First-principles data

When Cd₆SSeTe₄ (Cm) is calculated with SevenNet-0 (machine-learned potential), the formation enthalpy is -0.53 eV per atom.